{"formula": "CaPdZnGa", "sg": "R3m", "xc": "DFT (PBEsol)", "volume [Å³ per atom]": 20.3}
{"formula": "Y3Cu4Si2", "sg": "No. 12", "case": "neutral Cu monovacancy (next to 1 Cu and 2 Si), 27-atom host supercell, chemical potentials taken from the elemental phases", "xc": "hybrid DFT (HSE06)", "remark": "doubtful: it includes the strain energy of another functional's geometry", "formation energy [eV]": 1.28}
{"formula": "Ti3MoGa2", "sg": "No. 65", "xc": "DFT (PBEsol)", "volume [Å³ per atom]": 15.3}
{"formula": "Sc2GeSe4", "sg": "No. 160", "case": "Br replacing Se (site 1 of 4), sublattice concentration 1/16", "xc": "rVV10", "density of states within about 0.4 eV of the Fermi level [states/eV per atom]": 0.234}
{"formula": "(010) CaZnAs surface", "sg": "No. 12", "case": "12.6 Å thick", "xc": "SG4", "ionization potential [eV]": 3.30}
{"formula": "Y2Sc6O", "sg": "No. 225", "case": "Ti replacing Y, sublattice concentration 1/8", "xc": "MS-PBEl", "remark": "doubtful: it includes the strain energy of another functional's geometry", "substitution energy [eV]": 0.28}
{"formula": "full-Heusler ScAu2Al", "xc": "r²SCAN+D3(BJ)", "density of states within about 0.4 eV of the Fermi level [states/eV per atom]": 0.387}
{"formula": "Pt6Ni2Al", "case": "(001) film, about 8 Å thick (on the ordered crystal's own axes), with Rh for the outermost Pt", "xc": "DFT (PBEsol)", "density of states within about 0.2 eV of the Fermi level [states/eV per atom]": 1.690}
{"formula": "LaAu2GaSn", "sg": "P4/nmm", "case": "(100) surface, 9.1 Å film", "xc": "DFT (r2SCAN)", "mean distance to the nearest neighbour [Å]": 2.766, "distance between the film's outermost nuclei [Å]": 8.000, "shortest distance between two atoms [Å]": 2.557}
{"formula": "BaPdO3", "sg": "P63mc", "xc": "HISS", "calculated band gap [eV]": 4.32}
{"formula": "Ni2Al9", "sg": "No. 14", "case": "neutral Al monovacancy (site 5 of 5), 44-atom supercell", "xc": "DFT (r2SCAN)", "largest shift of a host atom [Å]": 0.186}
{"formula": "KRb2Tl3I6", "sg": "No. 12", "xc": "DFT (PBEsol)", "remark": "doubtful: it relaxed to a cell whose proportions differ from the given one's by over 8%", "formation energy [eV per atom]": -1.18}
{"formula": "AuCu5Sn5Bi", "sg": "No. 1", "xc": "HSE03", "density of states within about 0.4 eV of the Fermi level [states/eV per atom]": 0.335}
{"formula": "Zn7S5SeTe", "sg": "R3m", "case": "neutral Zn vacancy (site 1 of 7), 42-atom cell", "xc": "hybrid DFT (HSE06)", "calculated widest gap near the Fermi level [eV]": 1.714, "calculated gap between filled and empty levels [eV]": 0.000}
{"formula": "lutetium vanadate", "sg": "No. 15", "case": "Pt replacing Lu, sublattice concentration 1/4", "xc": "DFT (PBEsol)", "substitution energy [eV]": 10.92}
{"formula": "Ni6AlTe2", "sg": "No. 8", "case": "neutral Ni antisite on the Te site (5-fold site), 36-atom supercell", "xc": "DFT (PBEsol)", "density of states within about 0.4 eV of the Fermi level [states/eV per atom]": 0.983, "spin polarisation near the Fermi level [%]": -8.90, "net spin moment of the cell [μB]": 1.217, "largest spin moment on one atom [μB]": 0.681}
{"formula": "YZrPSe", "sg": "R3m", "case": "(11-20) surface, 5.7 Å film", "xc": "DFT (PBEsol)", "work function [eV]": 3.31}
{"formula": "(101) Zr2TiGa2 surface", "sg": "No. 127", "case": "6.6 Å thick", "xc": "DFT (PBEsol)", "density of states within about 0.2 eV of the Fermi level [states/eV per atom]": 1.110, "spin polarisation near the Fermi level [%]": -1.24, "largest spin moment on one atom [μB]": 0.200}
{"formula": "(100) NbCoAl surface", "sg": "No. 62", "case": "9.0 Å thick", "xc": "hybrid DFT (HSE06)", "work function [eV]": 4.04}
{"formula": "(11-20) Pb2TaRuO6 surface", "sg": "No. 148", "case": "8.5 Å thick", "xc": "r²SCAN+rVV10", "ionization potential [eV]": 4.96}
{"formula": "MoPd5", "sg": "No. 189", "xc": "EAM (force field)", "elastic constant C44 [GPa]": 27.56, "Poisson's ratio (Hill average)": 0.393, "longitudinal speed of sound in a polycrystal [km/s]": 4.350, "transverse speed of sound in a polycrystal [km/s]": 1.828, "elastic Debye temperature [K]": 247.6}
{"formula": "(11-20) Sc2O surface", "sg": "No. 164", "case": "8.0 Å thick", "xc": "DFT (PBEsol)", "density of states within about 0.2 eV of the Fermi level [states/eV per atom]": 1.007}
{"formula": "Rb2CuTaSe4", "sg": "No. 2", "case": "Zn replacing Cu, sublattice concentration 1/4", "xc": "DFT (r2SCAN)", "substitution energy [eV]": 0.96}
{"formula": "Ba2SrV2O8", "sg": "No. 166", "case": "neutral O monovacancy (2-fold site), 26-atom host supercell, chemical potentials taken from the elemental phases", "xc": "DFT (r2SCAN)", "remark": "doubtful: the cell's symmetry or starting geometry may have kept it from a lower structure", "formation energy [eV]": 5.45}
{"formula": "(100) Ag3CuIn surface", "sg": "No. 62", "case": "13.9 Å thick", "xc": "DFT (r2SCAN)", "mean distance to the nearest neighbour [Å]": 2.684, "distance between the film's outermost nuclei [Å]": 12.79, "shortest distance between two atoms [Å]": 2.412}
{"formula": "Pb3Cd4S5Se2", "sg": "No. 1", "case": "Sn replacing Pb (site 3 of 3), sublattice concentration 1/6", "xc": "DFT-LDA", "remark": "doubtful: it includes the strain energy of another functional's geometry", "substitution energy [eV]": 0.19}
{"formula": "(111) tellurium surface", "sg": "No. 221", "case": "10.9 Å thick", "xc": "DFT (r2SCAN)", "electron affinity [eV]": 5.53, "expt.": "Te (P3121): electron affinity = 4.6 eV"}
{"formula": "BaMnFeAs2", "sg": "No. 119", "case": "neutral As monovacancy, 25-atom host supercell, chemical potentials taken from the elemental phases", "xc": "r²SCAN+rVV10", "remark": "doubtful: it includes the strain energy of another functional's geometry", "formation energy [eV]": 2.61}
{"formula": "PbSi4Ge4C", "sg": "No. 1", "xc": "DFT (r2SCAN)", "volume [Å³ per atom]": 20.3}
{"formula": "Sn4HfZr3S12", "sg": "No. 6", "xc": "hybrid DFT (HSE06)", "remark": "doubtful: it includes the strain energy of another functional's geometry", "energy of mixing from SnZrS3 and SnHfS3 in the Pnma structure [meV/atom]": 0.155}
{"formula": "(110) Pt3Cu2 surface", "sg": "No. 83", "case": "12.9 Å thick", "xc": "DFT (r2SCAN)", "surface energy [J/m²]": 2.05}
{"formula": "B19 TiAu", "sg": "No. 51", "xc": "PET-OMat-S (machine-learned potential)", "formation energy [eV per atom]": -0.41}